Calculated properties

Within r2SCAN+rVV10, Hg4CdTe5 (P3m1, trigonal) is found to have a flatness of the equilibrium crystal shape of 1, a dominant facet family's share of the equilibrium crystal shape (ECS) area of 44 % and a weighted surface energy γ̄ (Wulff shape) of 0.314 J m-2. KTl2CuO2 (Pnnm, orthorhombic) was studied in optB88-vdW (remark: with most of the surface rearranged), where its flatness of the equilibrium crystal shape equals 1.43 and its elongation of the Wulff polyhedron equals 1.39. Ge3TeSe2 (P3m1, trigonal) was studied in r2SCAN+rVV10, where its flatness of the equilibrium crystal shape equals 1.09. Bi2FeGaO6 (R3, rhombohedral) was studied in r2SCAN+U, where its flatness of the equilibrium crystal shape equals 1. Gd3AlO6 (Cmc21, orthorhombic) was studied in r2SCAN+rVV10, where its flatness of the equilibrium crystal shape equals 1.11 and its weighted surface energy γ̄ (Wulff shape) equals 1.48 J m-2. NiTaO4 (I41md, tetragonal) was studied in DFT (r2SCAN), where its flatness of the equilibrium crystal shape equals 1 and its weighted surface energy γ̄ (Wulff shape) equals 1.05 J m-2. ScAlN2 (Pna21, orthorhombic) was studied in DFT (r2SCAN), where its flatness of the equilibrium crystal shape equals 1.03, its weighted surface energy γ̄ (Wulff shape) equals 2.001 J m-2 and its ΔE_f (5 nm particle) equals -1.528 eV per atom. BiNiO4 (I41md, tetragonal) was studied in DFT (r2SCAN) (remark: with most of the surface rearranged), where its flatness of the equilibrium crystal shape equals 1. CaZr4O9 (C2/m, monoclinic) was studied in DFT (r2SCAN), where its flatness of the equilibrium crystal shape equals 1.03, its dominant facet family's share of the equilibrium crystal shape (ECS) area equals 24 %, its weighted surface energy γ̄ (Wulff shape) equals 1.07 J m-2 and its sphericity (Wulff construction) equals 0.89. Within DFT (r2SCAN), MgZnO2 (Pmc21) is found to have a flatness of the equilibrium crystal shape of 1.08 and a weighted surface energy γ̄ (Wulff shape) of 1.43 J m-2. Within r2SCAN+rVV10, Cd4ZnSe5 (R3m) is found to have a flatness of the equilibrium crystal shape of 1, a weighted surface energy γ̄ (Wulff shape) of 0.46 J m-2 and a sphericity (Wulff construction) of 0.90. Within DFT (r2SCAN), Ni2MnTe3 (P21/m, monoclinic) is found to have a flatness of the equilibrium crystal shape of 3.708 and a dominant facet family's share of the equilibrium crystal shape (ECS) area of 69 %.